Calculated properties

We ran DFT-r2SCAN on Mo at the Li position (MoLi) in ferroelectric lithium tantalate in No. 161 and found that its minimum Mo–O interatomic distance in charge state +5 is 1.83 Å, its Δr(Mo) from the lattice site, q = +5 is 0.11 Å, its minimum Mo–O interatomic distance in charge state +4 is 1.82 Å, its Δr(Mo) from the lattice site, q = +4 is 0.14 Å, its minimum Mo–O interatomic distance in charge state +3 is 1.94 Å and its Δr(Mo) from the lattice site, q = +3 is 0.16 Å.